First-principles data

r²SCAN+rVV10 run on Cd7ZnNHTe8 in No. 1 finished: energy of formation = -0.38 eV/atom
HSEsol run on PbMg8Hg16Cd7S32 in No. 121, anion: S finished: energy of hydrolysis to H2S = -0.24 eV per H₂O
r²SCANh run on Si2Te in No. 63 finished: theoretical least direct gap = 0.18 eV, density = 3.82 g/cm³, energy above competing phases = 66 meV/atom
r2SCAN run on LiGeTe2 in No. 2 finished: mean surface energy of the equilibrium shape = 0.19 J/m², share of the equilibrium shape on its main form of face = 41 %, flatness of the equilibrium shape = 1.507, elongation of the equilibrium shape = 1.86, formation energy of a 5 nm particle = -0.444 eV per atom
r2SCAN run on Li5Ti3O8 in No. 166 finished: shear modulus = 84 GPa, Young's modulus = 207 GPa
r2SCAN run on Cu2MgSnS4 in No. 121, neutral vacant Cu site, Cu-rich chemical potentials finished: defect formation energy = 0.76 eV
HSE06 run on Tl2SbAsO6 in No. 146 finished: theoretical band gap = 3.21 eV
r²SCAN+U+rVV10 run on ScMo2O6 in No. 2 finished: bulk modulus = 223 GPa